{"compound": "palladium silicide", "space_group": "P-62m, no. 189", "system": "(20-21) slab, outer planes as cut: Si/Pd/Pd/Pd at depths of 0.0/0.1/0.7/1.4 Å", "method": "rev-vdW-DF2", "remark": "not checked against measurements; the surface reconstructs far from this termination", "work function [eV]": 4.9, "lab value": "Pd2Si (P-62m): work function 5.1 eV"}
{"compound": "(001) silicon with a Si2N2O overlayer", "system": "Si dangling bond (backed by three Si, a centre of the Pb family) near the interface, 0.8 Å into the Si from interface 1, total charge +1, reaction: among the atoms of Si-H + H in a bond of the channel, a step that breaks Si-H and forms Si-Si and H-H", "method": "r²SCAN", "remark": "one path at one site in one model; the same calculation in HSE06 missed its lab check", "reaction energy, ΔE [eV]": 0.64}
{"compound": "vapor-phase conversion of WF6 and Zn(C2H5)2 into W(C2H5)F5 and Zn(C2H5)F by exchange of ligands", "method": "transition-state theory with Eckart tunneling on r2SCAN-D4//ωB97X-D3(BJ)", "remark": "not checked against measurements", "log₁₀ of the rate coefficient in cm³ molecule⁻¹ s⁻¹ at 100 °C in the high-pressure limit": -22.0, "log₁₀ of the rate coefficient in cm³ molecule⁻¹ s⁻¹ at 200 °C in the high-pressure limit": -20.5, "log₁₀ of the rate coefficient in cm³ molecule⁻¹ s⁻¹ at 300 °C in the high-pressure limit": -19.5, "log₁₀ of the rate coefficient in cm³ molecule⁻¹ s⁻¹ at 400 °C in the high-pressure limit": -18.8}
{"compound": "nickel monosilicide", "space_group": "Pnma, no. 62", "system": "freestanding 1.28 nm thick membrane with (100) surface orientation, made, 20 atomic layers, both faces Si-terminated and cut 0.87 Å above the next Ni layer", "method": "PBEsol on rescaled r2SCAN geometries", "remark": "not checked against measurements", "energy ΔE above the bulk crystalline phase (T = 0 K) [eV per atom]": 0.282, "effective surface energy γ_eff at 0 K (excess energy per nominal area) [J/m^2]": 2.44}
{"compound": "MFM capacitor at V = 0 (film: Pca21 Hf0.5Zr0.5O2 (001), both electrodes: W (110))", "system": "8 cation planes thick, ordered alloy, bcc W strained to fit the film, abrupt single-domain model, polarization counted from cubic fluorite, with 1/2 O removed for each outermost cation at its top interface, polarized toward the top interface", "method": "TASK on r2SCAN+rVV10 geometries", "remark": "not checked against measurements", "internal electric field along the film normal (positive along the polarization) [MV/cm]": -3.0}
{"compound": "an O vacancy with added F near the interface of amorphous Al2O3 on amorphous InGaZn4O7", "system": "0.7 Å into the amorphous Al2O3 from interface 1", "method": "r²SCAN", "remark": "one site in one model; includes a wider rearrangement of the stack; a lower structure may be missing; not checked against measurements", "Eb (positive if bound) vs. interstitial F 3.7 Å into amorphous Al2O3, EF at the valence band maximum of amorphous InGaZn4O7 [eV]": 1.66, "binding energy versus interstitial F 3.7 Å into amorphous Al2O3, positive if bound, EF at the center of the a-InGaZn4O7 band gap [eV]": 1.66, "E_bind (> 0 if bound) relative to interstitial F 3.7 Å into amorphous Al2O3, EF at CBM (a-InGaZn4O7) [eV]": 1.66}
{"compound": "coherently strained Ti film on clean Ta-terminated θ-TaN(0001)", "system": "1 monolayer", "method": "r2SCAN+rVV10", "remark": "the slab's magnetism may be an artefact", "electronic work function (EWF) [eV]": 4.04, "shortest bond from the contact layer to a substrate Ta atom [Å]": 2.77, "first-layer Bader charge per atom [e]": 0.39, "surface-layer spin moment per atom, magnitude, from Hirshfeld analysis [μB]": 1.64, "top-layer εd relative to EF [eV]": 1.34}
{"compound": "surface decomposition of CH3CH2CH3* to CH3CH2CH2* + H* on the Al termination of θ-CuAl2(001)", "method": "harmonic transition-state theory on RPBE//rev-vdW-DF2", "lg(k_rev/s⁻¹) at 300 °C, site-normalised, unit coverages": 2.6, "reactive sticking coefficient at 300 °C (log10)": -16.8}
{"compound": "outdiffusion of atomic carbon at the aluminum/nickel-terminated NiAl(110) surface", "system": "1.4 C atoms/nm², from its most stable site up to 2.15 Å deep to that on the surface", "method": "r2SCAN+rVV10 + harmonic transition-state theory on rescaled rev-vdW-DF2 geometries and vibrations", "remark": "not checked against measurements", "lg(k/s⁻¹) at 200 °C": 12.7, "lg(k/s⁻¹) at 300 °C": 12.8, "lg(k/s⁻¹) at 400 °C": 12.8}
{"compound": "reaction SiFI(a) → SiF(a) + I(a) on IrSi(011), Si termination, b < a < c axis convention", "method": "r2SCAN+rVV10//rev-vdW-DF2", "remark": "not checked against measurements", "reaction energy relative to isolated adsorbed species, without coadsorbate interactions [eV]": 0.13}
{"compound": "NH3 adsorbate on hydroxylated rutile SnO2(110) with surface densities of 4.7 nm⁻² terminal OH and 4.7 nm⁻² bridging OH", "system": "coverage 0.78 per nm², reacted: NH4 (with H from the surface, unbound)", "method": "RPBE-D3//r2SCAN+rVV10", "remark": "not checked against measurements; depends on the slab's thickness; other products may be lower", "adsorption energy of the reacted state relative to the gas-phase molecule (negative if exothermic) [eV]": -0.56}
{"compound": "Ir (fcc) sigma-9 (221)[1-10] symmetric tilt boundary containing Th", "system": "substituting for Ir 2.4 Å from the boundary plane, one solute atom per 0.89 nm²", "method": "r²SCAN", "remark": "this method missed its lab check", "segregation energy relative to a substitutional site in bulk Ir (negative = favorable segregation) [eV]": -1.56}
{"compound": "clean (111) surface of copper", "system": "O atom (in CO; bonded to C) of reacted tricarbonyl(1,3-cyclohexadiene)ruthenium (split into C8H8O2Ru (on Cu) and CO (on Cu)), coverage 1.14 per nm²", "method": "RPBE ΔSCF on r2SCAN+rVV10 geometries", "remark": "its lab check passed, but had no case like this; other products may be lower", "BE(O 1s) relative to the Fermi edge with single-line experimental calibration [eV]": 531.37}
{"compound": "bare Ru(0001) versus 4H-SiC(0001), with one OH on each top Si atom", "system": "initial uptake of tricarbonyl(trimethylenemethane)ruthenium after the inhibitor (dimethylamino)trimethylsilane (100 Pa; a layer with a one-molecule gap in each cell wherever it stays), precursor at 10 Pa", "method": "transition-state theory on rev-vdW-DF2//r2SCAN+rVV10 (no better than guessing on published processes)", "remark": "this method missed its lab check on sticking probabilities; first steps on ideal surfaces, not a film's selectivity; this approach missed its lab check on selectivity; uptake on Ru(0001) may be too high; uptake on hydroxylated SiC may be too high", "log₁₀ of the uptake selectivity ratio, Ru(0001) over hydroxylated SiC, at 150 °C": 22.6, "log₁₀ of the uptake selectivity ratio, Ru(0001) over hydroxylated SiC, at 250 °C": 19.0, "log₁₀ of the uptake selectivity ratio, Ru(0001) over hydroxylated SiC, at 350 °C": 16.5}
{"compound": "amorphous indium zinc oxide with an atomic In:Zn ratio of 1:1", "system": "Zn atom (bonded to 4 O at 1.91 to 2.01 Å), defect-free, quenched sample 1", "method": "r2SCAN with semicore states", "remark": "such values missed their lab check; a learned potential made the glass", "⁶⁷Zn quadrupolar coupling constant C_Q [MHz]": 9.9}
{"compound": "Rh(111) with 6.0 Cl per nm² on its terrace", "system": "etch step *RhCl + *Cl → RhCl2(g) (the Rh is an adatom, and takes Cl from the terrace), 0.99 nm² cell", "method": "rev-vdW-DF2//r2SCAN+rVV10", "remark": "not checked against measurements; its electronic state is in doubt; other bonds change too; r2SCAN+rVV10's magnetism here may be an artefact; the open-shell product is less sure", "energy to desorb the gaseous product [eV]": 3.16, "desorption energy of the gaseous product from its lowest adsorbed form found [eV]": 3.95}
{"compound": "Si44N62H26 supercell representing amorphous SiN:H with 20 at% H", "system": "one triplet O2 molecule, at one cell's bottleneck, in a ring of 7 Si and 7 N atoms, centred 1.27 Å from the nearest atom of the undisturbed glass, closest contact O to H 1.76 Å", "method": "r2SCAN+rVV10", "remark": "not checked against measurements; the glass is a bond-switching model; the search can miss sites where the gas takes an electron or reacts; for the intact gas, which may also react with the glass; the gas is partly an ion, which semilocal DFT favours; some of the gas's spin passes to the glass", "overall permeation barrier along the optimal minimum-energy path (MEP) through the glass, referenced to the isolated gas species [eV]": 3.90, "migration barrier from the lowest-energy site to the highest saddle point on the most favorable path through the glass [eV]": 3.80, "permeation-barrier zero-point correction ΔE_ZPE [eV]": 0.06}
{"compound": "fragmentation of surface-bound SiHOCH(CH2N(CH3)2)(CH3) into SiH and 1-dimethylamino-2-propanolate (dmap) adsorbates on NiSi2(111) with silicon termination", "system": "dmap: 1-dimethylamino-2-propoxide", "method": "harmonic transition-state theory on rev-vdW-DF2", "remark": "this method missed its lab check on barriers", "log10 k_fwd (s⁻¹) at 200 °C": 10.8, "log10 k_fwd (s⁻¹) at 300 °C": 11.1, "log10 k_fwd (s⁻¹) at 400 °C": 11.3, "lg(k_rev/s⁻¹) at 300 °C, site-normalised, unit coverages": 7.1}
{"compound": "hydroxylated m-HfO2(-111) slab with 2.3 singly coordinated and 2.3 bridge-bonded OH groups per nm² of surface", "system": "surface Hf atom (bonded to 6 O, and to Cl of the adsorbate; 1.6 Å below the adsorbate-free surface's top heavy atom; one of 2 alike) beside the adsorbed product of the step O-H* + TiCl4 → O-TiCl3* + HCl, coverage 0.76 per nm²", "method": "PBEsol ΔSCF on r2SCAN+rVV10 geometries", "remark": "its lab check passed, but had no case like this; its calibration, in a metal, may not carry over; the product may have lower forms; less sure for a transition metal in a compound", "Hf 4f7/2 core-level binding energy (CLBE, from the surface's pre-adsorption vacuum level, aligned to one measured peak) [eV]": 21.18}
{"compound": "L12 zirconium trialuminide", "method": "HSE06", "remark": "not checked against measurements", "ρλ at constant λ [×10⁻¹⁶ Ω m²]": 9.81}
{"compound": "short-circuited TaN(111)/Al0.75Sc0.25N(0001)/TaN(111) capacitor with a wurtzite film and N-terminated electrodes", "system": "8 cation planes thick, ordered alloy with zigzag chains of the rarer cation, rock-salt TaN strained to fit the film, abrupt single-domain model, planes counted from the interface that the polarization points away from", "method": "r2SCAN+rVV10", "remark": "not checked against measurements; an electrode reconstructed", "layer-resolved density of states at EF for cation layer 1 [per eV per cation]": 0.0056, "layer-resolved density of states at EF for cation layer 2 [per eV per cation]": 0.00018, "layer-resolved density of states at EF for cation layer 3 [per eV per cation]": 1.9e-05, "layer-resolved density of states at EF for cation layer 4 [per eV per cation]": 2.8e-06, "layer-resolved density of states at EF for cation layer 5 [per eV per cation]": 1e-05, "layer-resolved density of states at EF for cation layer 6 [per eV per cation]": 6.7e-05}
{"compound": "diamond-cubic germanium", "system": "Sb_{Ge}-V_{Ge} pair, net spin 2 μB at charge -1 and 1 μB at charge -2", "method": "HSE06", "remark": "the spin is unsure; depends on the cell's size; such energies were too low in their lab check", "photon energy of vertical emission on electron capture at charge -1, if radiative [eV]": 0.36, "vertical optical transition energy for electron ionization at q = -2 [eV]": 0.48, "Eem for hole capture at q = -2 (vertical, if radiative) [eV]": 0.31, "vertical optical ionization energy, hole to the valence band, initial charge state -1 [eV]": 0.43}
{"compound": "a-Ga2O3", "system": "O atom (neighbours Ga at 1.87 Å (which has 5 O), Ga at 1.89 Å (5 O), Ga at 1.89 Å (4 O); 2.71 Å from the defect) at an O vacancy (charge +2; the missing O was bonded to 3 Ga; nearest metals Ga at 1.9 Å, Ga at 2.1 Å, Ga at 2.3 Å, Ga at 3.0 Å and Ga at 3.1 Å)", "method": "r2SCAN with half a core hole", "remark": "such values missed their lab check; a learned potential made the glass; includes a lasting rearrangement of the glass", "O K-edge XAS onset shift vs. the same atom in the defect-free structure [eV]": -0.35, "O K-edge NEXAFS centroid shift referenced to the same atom without the defect [eV]": 0.25}
{"compound": "near-interface O vacancy in Al2O3/GaN(0001)", "system": "1.7 Å into the amorphous Al2O3 from interface 2, the N face, (000-1), of GaN against Al2O3, at a site bonded to 3 Al", "method": "HSE06", "remark": "one site in one model; a metastable level; the defect moves or rebonds away from this site; this method missed its lab check", "(+1/0) charge transition level above the VBM of GaN [eV]": 1.93, "thermodynamic transition level (+1/0), energy below the conduction band edge of GaN [eV]": 1.28, "trap energy ET − EV for the +1/0 transition, with respect to the a-Al2O3 valence band [eV]": 3.20, "E_CBM(a-Al2O3) − ε(+1/0) [eV]": 2.24}
{"compound": "Ruddlesden-Popper Sr3Ti2O7 with 1 Ca for Sr in 2 formula units", "system": "stress-free, space group P1", "method": "HSE06 on r2SCAN+rVV10 geometries", "remark": "not checked against measurements", "computed band-gap energy [eV]": 3.5}
{"compound": "corundum (alumina)", "system": "N_{O}-V_{Al} pair, charge -3, spin 1/2, about C1 symmetry, nucleus: Al with 1 N at 1.83 Å and 5 O at 1.86 to 1.99 Å, 1.83 Å from the atom with the most spin", "method": "DD-PBE0 on HSE06 geometries", "aluminum-27 nuclear quadrupole coupling eQV_zz/h [MHz]": -11.3, "spin-up minus spin-down electron count in the atom's Voronoi cell [electrons]": 0.003}
{"compound": "HfCl4 adsorbed on freestanding monolayer h-BN", "system": "coverage 0.74 per nm², intact", "method": "rev-vdW-DF2//r2SCAN+rVV10", "remark": "not checked against measurements", "adsorption energy (negative if bound) [eV]": -0.38}
{"compound": "Cl_i defect in amorphous In-Ga-Zn oxide, cation ratio In:Ga:Zn = 1:1:4", "system": "Fermi level at the conduction band minimum, against ½Cl2", "method": "HSE06 (relaxed in HSE06)", "remark": "a learned potential made the glass; not checked against measurements", "standard deviation of the defect formation energy across sites (q = -1) [eV]": 0.28}
{"compound": "gas-phase dissociative ionization e⁻ + P(NMe2) → P⁺ + NMe2 + 2 e⁻", "method": "B2GP-PLYP-D3(BJ)//ωB97X-D3(BJ)", "remark": "not checked against measurements", "thermodynamic threshold energy at 0 K [eV]": 13.13}
{"compound": "wurtzite ZnO (0001) slab model (space group P63mc, 3 cation layers, no substrate)", "system": "2×2 cell, with 2 × (OH⁻ added on the positive face and H⁺ added on the negative face) per 36 Å² cell", "method": "r2SCAN+rVV10", "remark": "not checked against measurements", "specific surface energy (mean of both faces, relative to the crystal and free H2O at 0 K) [J/m^2]": 0.6, "ΔE vs. bulk WZ (P63mc) + free H2O at 0 K [meV per cation]": 228.5}
{"compound": "reaction Pt(CH3C(O)CHC(CH2)O)(acac)* → Pt(acac)* + CH3C(O)CHC(CH2)O* on Si-terminated PtSi(011) (axes b < a < c)", "system": "acac: acetylacetonate", "method": "rev-vdW-DF2", "remark": "the barrier may be far too high, as the path may not begin at the reactant's lowest pose", "TS Pt···O distance (bond cleavage) [Å]": 2.48, "magnitude of the TS imaginary frequency with the slab atoms held fixed [cm-1]": 93, "net Bader charge of the adsorbate at the transition state [e]": -2.60, "ZPVE correction to the forward barrier height [eV]": -0.03}
{"compound": "aqueous cleavage of the Si-O bond of Si(CH3)3-OSi(OH)3 (a cluster model of a silylated oxide or low-k film) by water (helped by ethylenediamine)", "system": "3 further explicit waters, etchant at 1 mol/L, associative path", "method": "ωB97M-V/SMD//B3LYP-D4", "remark": "this method missed its lab check", "gas-phase electronic contribution to the activation free energy at 25 °C [kJ/mol]": 83.2, "contribution of implicit solvation to the free energy of activation at 25 °C [kJ/mol]": -57.6, "ZPE correction to the activation free energy at 25 °C [kJ/mol]": 7.1, "thermal enthalpy term in the activation free energy at 25 °C [kJ/mol]": -1.0, "entropic contribution (−TΔS‡) to the Gibbs free energy of activation at 25 °C [kJ/mol]": 57.3}